First-principles data

When a Cl atom (in Cl3Ti; bonded to Ti; accepting an H bond from O; one of 3 alike) of the adsorbed product of the step O-H* + TiCl4 → O-TiCl3* + HCl on dimer-reconstructed Si0.5Ge0.5(100) bearing OH on Si and H on Ge in all dimers, in an alternating left-right pattern along the row (adsorbate coverage of 0.82 per nm²) is calculated with PBEsol ΔSCF on r2SCAN+rVV10 geometries (remark: not checked against measurements; one random arrangement of the alloy; the product may have lower forms; less sure, as electrons probably drifted into a level that the hole pulls down), the Cl 2p3/2 binding energy minus that of Cl bonded to Ti in gaseous TiCl4 is -2.23 eV. We ran RPBE ΔSCF on r2SCAN+rVV10 geometries on a Cl atom (in Cl4Ta; bonded to Ta, and to Co of the surface; one of 2 alike) of the adsorbed product of the step TaCl5 → TaCl4* + Cl* on bare Co(0001) (coverage 1.19 per nm²) (remark: not checked against measurements; the product may have lower forms) and found that its ΔEB(Cl 2p3/2) + Φ(adsorbate-free surface), relative to the average over 5 Cl bonded to Ta in gaseous TaCl5 is -2.31 eV. When a Cl atom (in Cl3Ta; bonded to Ta, and to Ni of the surface; one of 2 alike) of reacted TaCl5 (split into Cl3Ta (on Ni and Si) and 2 × Cl (on Si)) on bare NiSi(010), in the setting Pnma, whose b is the shortest axis (coverage 0.89 per nm²) is calculated with PBEsol ΔSCF on r2SCAN+rVV10 geometries (remark: not checked against measurements; the thin slab distorts; the surface is metastable, as it has a lower form; other products may be lower), the ΔEB(Cl 2p3/2) + Φ(adsorbate-free surface), relative to the average over 5 Cl bonded to Ta in gaseous TaCl5 is -1.96 eV. We ran HSE06 ΔSCF on r2SCAN+rVV10 geometries on a Cl atom (in Cl4Ta; bonded to Ta, and to Hf of the surface; Cl-Ta 2.49 Å, Cl-surface Hf 2.59 Å) of the adsorbed product of the step O-H* + TaCl5 → O-TaCl4* + HCl on hydroxylated monoclinic HfO2(-111), with 2.3 terminal OH and 2.3 bridging OH per nm² (coverage 0.76 per nm²) (remark: not checked against measurements; the product may have lower forms) and found that its core-level Cl 2p3/2 binding-energy shift relative to Cl bonded to Ta in gaseous TaCl5, a mean over 5 such atoms is -1.85 eV. We ran HSE06 ΔSCF on r2SCAN+rVV10 geometries on a Cl atom (in ClH2Si; bonded to Si, and to La of the surface) of reacted SiH2Cl2 (split into ClH2Si (on La and O) and Cl (on La)) on clean h-La2O3(0001) surface (adsorbate coverage of 0.83 per nm²) (remark: not checked against measurements; other products may be lower; a little less sure, as it converged slowly) and found that its Cl 2p3/2 binding energy minus that of Cl bonded to Si in gaseous SiH2Cl2 is -2.05 eV. We ran HSE06 ΔSCF on r2SCAN+rVV10 geometries on a Cl atom (bonded to Ta; Cl-Ta 2.30 Å) of intact adsorbed TaCl5 on beta-Si3N4 (0001) (clean surface) (adsorbate coverage of 0.67 per nm²) (remark: not checked against measurements; the surface is metastable, as it has a lower form; partly dissociated, with a bond stretched by over 18%; less sure, as electrons probably drifted into a level that the hole pulls down) and found that its core-level Cl 2p3/2 binding-energy shift relative to Cl bonded to Ta in gaseous TaCl5, a mean over 5 such atoms is -0.71 eV. When a Cl atom (no bond to the surface; accepting 3 H bonds from O; one of 2 alike) of reacted SiH2Cl2 (split into SiH2 (on O) and 2 × Cl (with no bond to the surface)) on hydroxylated MgO(111), with 13.1 bridging OH per nm² (coverage 1.09 per nm²) is calculated with PBEsol ΔSCF on r2SCAN+rVV10 geometries (remark: not checked against measurements; other products may be lower), the Cl 2p3/2 binding energy minus that of Cl bonded to Si in gaseous SiH2Cl2 is -6.16 eV. We ran PBEsol ΔSCF on r2SCAN+rVV10 geometries on a Cl atom (in CH3AlCl; bonded to Al, and to Ti of the surface) of the adsorbed product of the step AlMe2Cl → AlMeCl* + Me* on clean (100)-oriented TiN surface (adsorbate coverage of 0.86 per nm²) (remark: not checked against measurements; the program warned about the relaxation's electronic state; the product may have lower forms) and found that its core-level Cl 2p3/2 binding-energy shift (relative to Cl bonded to Al in gaseous AlMe2Cl, after adding the adsorbate-free surface's work function) is -2.92 eV. When a Cl atom (in Cl3Ti; bonded to Ti, and to Ir of the surface; one of 2 alike) of the adsorbed product of the step TiCl4 → TiCl3* + Cl* on bare Ir(111) (coverage 0.98 per nm²) is calculated with r2SCAN ΔSCF on r2SCAN+rVV10 geometries (remark: not checked against measurements; the product may have lower forms), the Cl 2p3/2 binding energy shift relative to Cl bonded to Ti in gas-phase TiCl4 (work function of the adsorbate-free surface added) is -1.87 eV, the Cl 2p3/2 BE shift, initial-state part (adsorbate-free surface WF added, reference: Cl bonded to Ti in gas-phase TiCl4) is 0.77 eV and the Cl 2p3/2 BE shift due to final-state effects, referenced to Cl bound to Ti in TiCl4 vapor (WF of the adsorbate-free surface added to the BE) is -2.64 eV. When a Cl atom (in Cl3Si; bonded to Si, and to Pd of the surface) of reacted Si2Cl6 (split into Cl3Si (on Pd), 2 × Cl (on Pd) and ClSi (on Pd)) on Pd(111) (clean surface) (adsorbate coverage of 0.95 per nm²) is calculated with RPBE ΔSCF on r2SCAN+rVV10 geometries (remark: not checked against measurements; other products may be lower), the Cl 2p3/2 binding energy shift relative to Cl bonded to Si in gas-phase Si2Cl6 (work function of the adsorbate-free surface added) is -3.03 eV. When a Cl atom (bonded to 3 Ni of the surface) of the adsorbed product of the step MoO2Cl2 → MoO2Cl* + Cl* on Ni(111) (clean surface) (adsorbate coverage of 1.20 per nm²) is calculated with r2SCAN ΔSCF on r2SCAN+rVV10 geometries (remark: not checked against measurements; the product may have lower forms), the Cl 2p3/2 binding energy shift relative to Cl bonded to Mo in gas-phase MoO2Cl2 (work function of the adsorbate-free surface added) is -3.01 eV, the Cl 2p3/2 BE shift, initial-state part (adsorbate-free surface WF added, reference: Cl bonded to Mo in gas-phase MoO2Cl2) is -0.09 eV and the Cl 2p3/2 BE shift due to final-state effects, referenced to Cl bound to Mo in MoO2Cl2 vapor (WF of the adsorbate-free surface added to the BE) is -2.92 eV. When a Cl atom (in Cl3Zr; bonded to Zr, and to Ga of the surface; one of 2 alike) of reacted ZrCl4 (split into Cl3Zr (on Ga and O) and Cl (on Ga)) on beta-Ga2O3 (010) (clean surface) (adsorbate coverage of 0.73 per nm²) is calculated with PBEsol ΔSCF on r2SCAN+rVV10 geometries (remark: not checked against measurements; the surface is metastable, as it has a lower form; other products may be lower), the Cl 2p3/2 binding energy minus that of Cl bonded to Zr in gaseous ZrCl4 is -1.34 eV. We ran RPBE ΔSCF on r2SCAN+rVV10 geometries on a Cl atom (bonded to W, and to Mo of the surface; one of 2 alike) of intact adsorbed WCl5 on Mo(110) (clean surface) (adsorbate coverage of 0.89 per nm²) (remark: not checked against measurements; at best metastable, as a reacted form is lower) and found that its Cl 2p3/2 binding energy shift relative to Cl bonded to H in gas-phase HCl (work function of the adsorbate-free surface added) is -4.12 eV. When a Cl atom (in Cl3Si; bonded to Si, and to Si of the surface) of reacted SiCl4 (split into Cl3Si (on C and Si) and Cl (on Si)) on bare 4H-SiC(11-20) (adsorbate coverage of 0.93 per nm²) is calculated with r2SCAN ΔSCF on r2SCAN+rVV10 geometries (remark: not checked against measurements; other products may be lower), the Cl 2p3/2 binding energy minus that of Cl bonded to Si in gaseous SiCl4 is -0.61 eV, the initial-state contribution to the chlorine 2p3/2 chemical shift from chlorine bonded to silicon in SiCl4 vapour is 1.42 eV and the Cl 2p3/2 core-level shift minus its initial-state part, relative to Cl bonded to Si in gas-phase SiCl4 is -2.03 eV. We ran RPBE ΔSCF on r2SCAN+rVV10 geometries on a Cl atom (in Cl2Ti; bonded to Ti; one of 2 alike) of the adsorbed product of the step TiCl3* → TiCl2* + Cl* (earlier: TiCl4 dissociates at its bond to Cl) on Pt(111) (clean surface) (adsorbate coverage of 0.94 per nm²) (remark: not checked against measurements; the program warned about the relaxation's electronic state; the product may have lower forms) and found that its Cl 2p3/2 binding energy shift relative to Cl bonded to Ti in gas-phase TiCl4 (work function of the adsorbate-free surface added) is -2.43 eV. When a Cl atom (in Cl3Ti; bonded to Ti, and to W of the surface; one of 2 alike) of the adsorbed product of the step TiCl4 → TiCl3* + Cl* on bare W(110) (coverage 0.88 per nm²) is calculated with r2SCAN ΔSCF on r2SCAN+rVV10 geometries (remark: not checked against measurements; the product may have lower forms), the Cl 2p3/2 binding energy shift relative to Cl bonded to Ti in gas-phase TiCl4 (work function of the adsorbate-free surface added) is -2.17 eV, the Cl 2p3/2 BE shift, initial-state part (adsorbate-free surface WF added, reference: Cl bonded to Ti in gas-phase TiCl4) is 0.26 eV and the Cl 2p3/2 BE shift due to final-state effects, referenced to Cl bound to Ti in TiCl4 vapor (WF of the adsorbate-free surface added to the BE) is -2.43 eV. We ran PBEsol ΔSCF on r2SCAN+rVV10 geometries on a Cl atom (bonded to 3 Au of the surface) of the adsorbed product of the step MoO2Cl2 → MoO2Cl* + Cl* on Au(111) (clean surface) (adsorbate coverage of 0.86 per nm²) (remark: not checked against measurements; the real surface's full reconstruction is left out; the product may have lower forms) and found that its Cl 2p3/2 binding energy shift relative to Cl bonded to Mo in gas-phase MoO2Cl2 (work function of the adsorbate-free surface added) is -3.68 eV. We ran r2SCAN ΔSCF on r2SCAN+rVV10 geometries on a Cl atom (bonded to Mo; one of 2 alike) of intact adsorbed MoO2Cl2 on Ge(100)-(2×1) slab with one OH at the same end of every dimer in a row and one H at the opposite end (adsorbate coverage of 0.78 per nm²) (remark: not checked against measurements; less sure, as electrons probably drifted into a level that the hole pulls down) and found that its Cl 2p3/2 binding energy minus that of Cl bonded to Mo in gaseous MoO2Cl2 is -2.97 eV and its Cl 2p3/2 core-level shift minus its initial-state part, relative to Cl bonded to Mo in gas-phase MoO2Cl2 is -1.71 eV. When a Cl atom (in ClMoO2; bonded to Mo) of reacted MoO2Cl2 (split into ClMoO2 (on O and Ti) and Cl (on Ti)) on bare rutile TiO2(110) (coverage 0.87 per nm²) is calculated with PBEsol ΔSCF on r2SCAN+rVV10 geometries (remark: not checked against measurements; other products may be lower), the Cl 2p3/2 binding energy minus that of Cl bonded to Mo in gaseous MoO2Cl2 is -1.18 eV. We ran HSE06 ΔSCF on r2SCAN+rVV10 geometries on a Cl atom (bonded to Si; accepting an H bond from O) of intact adsorbed Si(nPr)Cl3 on hydroxylated monoclinic ZrO2(-111), with 4.5 bridging OH per nm² (coverage 0.75 per nm²) (remark: not checked against measurements; partly dissociated, with a bond stretched by over 18%; at best metastable, as a reacted form is lower; a bond of the surface opens) and found that its Cl 2p3/2 binding energy shift referenced to Cl bonded to Si in gaseous Si(nPr)Cl3 is -3.12 eV. When a Cl atom (in AlCl2; bonded to Al; one of 2 alike) of reacted AlMeCl2 (split into AlCl3 (with Cl from the slab, with no bond to the surface) and CH3 (on Si)) on dimerized Si(100) (2×1) with a monolayer of Cl, one on each dimer atom (adsorbate coverage of 0.85 per nm²) is calculated with PBEsol ΔSCF on r2SCAN+rVV10 geometries (remark: not checked against measurements; other products may be lower), the core-level Cl 2p3/2 binding-energy shift (relative to Cl bonded to Al in gaseous AlMeCl2) is -0.99 eV. When a Cl atom (bonded to Hf) of intact adsorbed HfCl4 on bare α-Al2O3(1-102) (coverage 0.82 per nm²) is calculated with PBEsol ΔSCF on r2SCAN+rVV10 geometries (remark: not checked against measurements), the Cl 2p3/2 binding energy minus that of Cl bonded to Hf in gaseous HfCl4 is -2.62 eV. We ran PBEsol ΔSCF on r2SCAN+rVV10 geometries on a Cl atom (bonded to Hf; 4.6 Å above the adsorbate-free surface's top heavy atom) of intact adsorbed HfCl4 on α-quartz SiO2(10-10) bearing 7.6 vicinal Si-OH per nm² (adsorbate coverage of 0.76 per nm²) (remark: not checked against measurements) and found that its Cl 2p3/2 binding energy minus that of Cl bonded to Hf in gaseous HfCl4 is -1.59 eV. When a Cl atom (bonded to S; one of 2 alike) of gaseous sulfuryl chloride (SO2Cl2) (isolated gas-phase molecule) is calculated with all-electron r2SCAN ΔSCF on r2SCAN+rVV10 geometries, the Cl 2p3/2 binding energy minus that of Cl bonded to H in gaseous HCl is -0.07 eV. We ran RPBE ΔSCF on r2SCAN+rVV10 geometries on a Cl atom (bonded to Al, and to Ru of the surface; one of 2 alike) of intact adsorbed AlMeCl2 on Ru(0001)-p(2×2)-O (θ = 1/4, hcp sites) (adsorbate coverage of 0.99 per nm²) (remark: not checked against measurements) and found that its core-level Cl 2p3/2 binding-energy shift (relative to Cl bonded to Al in gaseous AlMeCl2, after adding the adsorbate-free surface's work function) is -1.95 eV. We ran HSE06 ΔSCF on r2SCAN+rVV10 geometries on a Cl atom (bonded to Ta, and to Ga of the surface; one of 4 alike) of intact adsorbed TaCl5 on clean (10-10)-oriented GaN surface (adsorbate coverage of 1.01 per nm²) (remark: not checked against measurements; partly dissociated, with a bond stretched by over 18%) and found that its core-level Cl 2p3/2 binding-energy shift relative to Cl bonded to Ta in gaseous TaCl5, a mean over 5 such atoms is -1.96 eV. When a Cl atom (bonded to Si; one of 4 alike) of intact adsorbed SiCl4 on AlN(10-10) slab with each top Al terminated by a single OH and each top N by a single H (adsorbate coverage of 1.08 per nm²) is calculated with HSE06 ΔSCF on r2SCAN+rVV10 geometries (remark: not checked against measurements; the surface is metastable, as it has a lower form; at best metastable, as a reacted form is lower), the Cl 2p3/2 binding energy minus that of Cl bonded to Si in gaseous SiCl4 is -3.57 eV. When a Cl atom (in Cl3Hf; bonded to Hf; one of 3 alike) of the adsorbed product of the step C-H* + HfCl4 → C-HfCl3* + HCl on diamond(111)-H, every outermost C atom singly capped by H (adsorbate coverage of 1.14 per nm²) is calculated with r2SCAN ΔSCF on r2SCAN+rVV10 geometries (remark: not checked against measurements; the product may have lower forms), the Cl 2p3/2 binding energy minus that of Cl bonded to Hf in gaseous HfCl4 is -2.34 eV, the initial-state contribution to the chlorine 2p3/2 chemical shift from chlorine bonded to hafnium in HfCl4 vapour is -0.94 eV and the Cl 2p3/2 core-level shift minus its initial-state part, relative to Cl bonded to Hf in gas-phase HfCl4 is -1.40 eV. When a Cl atom (bonded to 3 Rh of the surface) of the adsorbed product of the step SiCl4 → SiCl3* + Cl* on Rh(111) (clean surface) (adsorbate coverage of 1.01 per nm²) is calculated with r2SCAN ΔSCF on r2SCAN+rVV10 geometries (remark: not checked against measurements; the product may have lower forms), the Cl 2p3/2 binding energy shift relative to Cl bonded to Si in gas-phase SiCl4 (work function of the adsorbate-free surface added) is -3.02 eV, the Cl 2p3/2 BE shift, initial-state part (adsorbate-free surface WF added, reference: Cl bonded to Si in gas-phase SiCl4) is 0.55 eV and the Cl 2p3/2 BE shift due to final-state effects, referenced to Cl bound to Si in SiCl4 vapor (WF of the adsorbate-free surface added to the BE) is -3.57 eV. When a Cl atom (bonded to Al; accepting 2 H bonds from O) of intact adsorbed AlMe2Cl on amorphous Si2N2O with 1.7 NH2, 3.4 OH and 3.4 NH per nm² (coverage 0.85 per nm²) is calculated with HSE06 ΔSCF on r2SCAN+rVV10 geometries (remark: not checked against measurements; one small patch, and a learned potential made the glass; the surface is metastable, as it has a lower form), the ΔBE Cl 2p3/2 vs. gaseous AlMe2Cl reference (Cl bonded to Al) is -1.42 eV. When a Cl atom (bonded to 2 Zn of the surface) of reacted Cl2 (split into Cl (on Zn) and Cl (on O and Zn)) on hydroxylated wurtzite ZnO(0001) surface with 5.6 OH per nm² in bridge sites (adsorbate coverage of 0.92 per nm²) is calculated with PBEsol ΔSCF on r2SCAN+rVV10 geometries (remark: not checked against measurements; the slab has an unscreened polarization field; other products may be lower), the Cl 2p3/2 core-level shift (CLS) from Cl bonded to Cl in the free Cl2 molecule is -6.36 eV. When a Cl atom (bonded to 2 In of the surface) of reacted TiCl4 (split into Cl3Ti (on In and O) and Cl (on In)) on bare bixbyite In2O3(111) (coverage 0.56 per nm²) is calculated with r2SCAN ΔSCF on r2SCAN+rVV10 geometries (remark: not checked against measurements; other products may be lower), the Cl 2p3/2 binding energy minus that of Cl bonded to Ti in gaseous TiCl4 is -2.49 eV, the initial-state contribution to the chlorine 2p3/2 chemical shift from chlorine bonded to titanium in TiCl4 vapour is -1.16 eV and the Cl 2p3/2 core-level shift minus its initial-state part, relative to Cl bonded to Ti in gas-phase TiCl4 is -1.33 eV.